DFT results

DFT-HSE06 gives monoclinic BaGeAs2O8 (C2/m, no. 12) a ΔE_f of -1.82 eV per atom.